| crystal | symmetry | system | functional | remark | result |
|---|---|---|---|---|---|
| wurtzite GaN | P63mc | Mg on Ga's site next to a vacancy of N, net spin 0 μB at charge +2 and 1 μB at charge +1 | HSE06 | one charge is never the lowest (negative U); such barriers missed their lab check, and real ones can be far lower | non-radiative electron-capture barrier by Marcus theory, starting from charge state +2 0.58 eV; classical barrier to hole trapping by the defect in charge state +1, from configuration-coordinate curves 0.00 eV; Marcus barrier for hole capture in charge state +1 0.00 eV |
| NiSi2 (nickel disilicide) | Fm-3m | K atom occupying a Ni lattice site | optB86b-vdW on r2SCAN geometries | not checked against measurements | K impurity formation energy, referenced to bulk K and bulk Ni 7.64 eV |
| InGaZnO4 (amorphous) | - | O atom (bonded to 1 In, 2 Ga and 1 Zn; 3.33 Å from the defect) at an O vacancy with one H 3.5 Å away (charge -1; as H on metal; the missing O was bonded to 3 In and 1 Ga; the metals nearest to the vacant site are In at 1.6 Å, In at 1.8 Å, In at 2.2 Å, Zn at 3.5 Å and Ga at 3.6 Å) | HSE06 on r2SCAN geometries | such values missed their lab check; a learned potential made the glass; metals trap two of the electrons, and in HSE06 such forms are almost never as stable as charge +1 | ¹⁷O quadrupolar coupling constant C_Q 3.58 MHz |
| amorphous In-Ga oxide (In:Ga = 1:2) | - | O atom (bonded to 1 In and 2 Ga; 2.83 Å from the defect) at an O vacancy holding one H (charge +1; as H on metal; the missing O was bonded to 1 In and 3 Ga; nearest metals Ga at 1.9 Å, Ga at 1.9 Å, Ga at 2.4 Å, In at 2.7 Å and Ga at 3.2 Å) | r2SCAN | not checked against measurements; a learned potential made the glass; without the cell's charged background, about 0.2 eV higher per unit of positive charge; with the core hole its sign may differ | initial-state O 1s core-level shift (CLS) from the mean O binding energy in the defect-free film -0.17 eV; O 1s binding energy shift in the initial-state approximation, relative to the same atom without the defect 0.05 eV |
| Al4Sb3As | P-43m | Ta atom occupying an Al lattice site, an ordered alloy, in the growth that favours it most, with chemical potentials relative to the elements of -0.44 eV for Ta and -0.34 eV for Al | r2SCAN+rVV10 with HSE06 band edges | not checked against measurements | defect formation energy ΔH_D,q (q = +2, E_F = E_V) 2.22 eV; defect formation energy ΔH_D,q (q = +1, E_F = E_V) 2.38 eV; defect formation energy ΔH_D,q (q = 0, E_F = E_V) 2.94 eV; defect formation energy ΔH_D,q (q = -1, E_F = E_V) 4.50 eV; defect formation energy ΔH_D,q (q = -2, E_F = E_V) 6.54 eV; formation energy (E_F = E_g/2) 2.94 eV |
| bixbyite indium oxide | Ia-3 | N atom occupying an O lattice site, net spin 1 μB at charge +2 and 0 μB at charge +1 | HISS + one-dimensional multiphonon theory with HSE06 coupling | one charge is never the lowest (negative U); the host also self-traps holes; from an extrapolated curve; the repulsion is overstated; depends on where the coupling is taken; such values missed their lab check badly, and real capture can be far faster | direct non-radiative multiphonon capture cross-section for holes at 300 K, defect initially in charge state +1 4e-22 cm² |
| rock-salt PbSe | Fm-3m | Si on Pb's site | r2SCAN+rVV10 | - | nearest-neighbor Si-Se distance (charge state +2) 2.28 Å; Δr(Si) from the lattice site, q = +2 0.82 Å |
| TaN (tantalum nitride) | P-62m | S bound to the Ta vacancy, the lowest of the inequivalent Ta sites | r2SCAN | not checked against measurements; the small cell strains the interstitial, raising its energy; includes the vacancy's move to another kind of site | log10 of the vacancy-to-host-atom ratio at which half of the sulfur is trapped at 100 °C -29.3; log10 of the vacancy-to-host-atom ratio at which half of the sulfur is trapped at 400 °C -16.4; log10 of the vacancy-to-host-atom ratio at which half of the sulfur is trapped at 800 °C -10.5 |
| otherwise clean Si0.5Ge0.5(001)-2×1, strained to the lattice of Si (−2.0%) | - | reaction BCl2* → BCl* + Cl* (decomposition of an adsorbed fragment; the group's Cl moves to a surface Si atom that is two bonds from its site, and its B atom bonds to a surface Ge atom that is two bonds from its site) at the two atoms of one dimer (Si-BCl2 and Si-Cl), 2.36 nm² cell | r2SCAN+rVV10 | one random arrangement of the alloy; the saddle covers only part of the step | change in activation barrier due to zero-point energy -0.03 eV |
| elementary step CH3OH* → CH3O* + H* on Ru(0001) precovered with 1.3 cyclopentadienyl groups per nm² | - | 1.59 nm² cell | rev-vdW-DF2 | this method missed its lab check on clean surfaces' barriers; the clean surface's cell may differ in width | transition-state energy relative to that on the clean surface, both referenced to the gas phase -0.04 eV |
| bare Ir(111) surface | - | ordered monolayer of the phosphonic acid C11H26NO3P (R-PO(OH)2 → RPO3H* + ½ H2, R = 11-aminoundecyl), 3.93 molecules per nm², 1 per cell | r2SCAN+rVV10 on rev-vdW-DF2 geometries | this kind of calculation missed its lab check; such changes were mostly too negative | Φ_coated − Φ_uncoated -3.06 eV |
| CO_ads → C_ads + O_ads on Mo(110) (Br precoverage = 6.2 nm⁻²) | - | 1.12 nm² cell | harmonic transition-state theory on optB88-vdW//rev-vdW-DF2 | the same calculation in rev-vdW-DF2 missed its lab check on clean surfaces' barriers; the barrier may be too high, as the path starts above the reactants' lowest state; any barrier to entering the layer is left out | log10 of the probability of reaction per impinging gas molecule at 300 °C, provided the layer does not block it 0.0 |